Computed values

With DFT (PBEsol), we obtain for ZrCo2Si2 (space group I4/mmm) a magnetic moment of 0.00 μ_B/atom.
With DFT (r2SCAN), we obtain for Co1 Fe5 (space group Cmmm) a magnetic moment of 2.51 μ_B/atom.